Simulation summary

| crystal | space group | case | functional | remark | result |
|---|---|---|---|---|---|
| In1 O12 P2 S1 Ta1 | Cc | point defect In_{i} | HSE06 | - | (+/3+) defect level above the top of the valence band 1.64 eV; (+/3+) defect level below the bottom of the conduction band 3.41 eV |
| Cu2 Mg1 S1 Si1 Te3 | Cm | point defect Al_{Mg} | HSE06 | - | (0/+) defect level above the top of the valence band 1.45 eV; (0/+) defect level below the bottom of the conduction band 0.27 eV |
| yttrium copper selenide YCuSe2 | C2/m | point defect Ni_{Cu} | HSE06 | - | (0/+) defect level above the top of the valence band 0.22 eV; (0/+) defect level below the bottom of the conduction band 1.74 eV; (-/0) defect level above the top of the valence band 1.71 eV; (-/0) defect level below the bottom of the conduction band 0.26 eV |
| akimotoite (MgSiO3) | R-3 | Li on Mg's site | DD-RSH-CAM | further charges may be stable | (0/+) defect level above the top of the valence band 2.08 eV; (0/+) defect level below the bottom of the conduction band 8.12 eV; (-/0) defect level above the top of the valence band 2.41 eV; (-/0) defect level below the bottom of the conduction band 7.79 eV |
| Mg4CdS5 | I-4m2 | Cd on S's site, site 4f at 0 0.5 0.05 | HSE06 | - | (-/0) defect level above the top of the valence band 3.66 eV; (-/0) defect level below the bottom of the conduction band 0.08 eV |
| As1 Cd1 P1 Si1 | I2_12_12_1 | point defect O_{P} | HSE06 | - | (-/+) defect level above the top of the valence band 1.44 eV; (-/+) defect level below the bottom of the conduction band 0.41 eV |
| zinc-blende Ge0.5Si0.5 | - | point defect Cu_{Ge} | r2SCAN with HSE06 band edges | further charges may be stable | (-/0) defect level above the top of the valence band 0.03 eV; (-/0) defect level below the bottom of the conduction band 1.07 eV; (2-/-) defect level above the top of the valence band 0.83 eV; (2-/-) defect level below the bottom of the conduction band 0.27 eV |
| Ga2 Mg1 N4 Si1 | I-42m | point defect V_{Mg} | DD-RSH-CAM | further charges may be stable | (+/4+) defect level above the top of the valence band 0.32 eV; (+/4+) defect level below the bottom of the conduction band 4.51 eV; (0/+) defect level above the top of the valence band 1.36 eV; (0/+) defect level below the bottom of the conduction band 3.47 eV; (-/0) defect level above the top of the valence band 2.10 eV; (-/0) defect level below the bottom of the conduction band 2.72 eV |
| rutile titania | - | point defect Ga_{Ti} | HSE06 | further charges may be stable | (-/+) defect level above the top of the valence band 0.39 eV; (-/+) defect level below the bottom of the conduction band 3.01 eV |
| hexagonal lanthanum(III) oxide | P-3m1 | Sr_{La}-H_{i} pair | r2SCAN | the host may rearrange around Sr_La–H_i(+1) | (0/+) defect level above the top of the valence band -0.07 eV |
| half-Heusler TaRuSb | - | point defect H_{i} | r2SCAN with HSE06 band edges | - | (0/+) defect level above the top of the valence band 1.29 eV; (0/+) defect level below the bottom of the conduction band 0.01 eV |
| Lu1 Mo1 Na2 O8 P1 | Ibca | point defect N_{O}, Wyck. 16f, x/a = 0.04, y/b = 0.13, z/c = 0.77 | r2SCAN with HSE06 band edges | further charges may be stable | (-/0) defect level above the top of the valence band 2.59 eV; (-/0) defect level below the bottom of the conduction band 3.12 eV |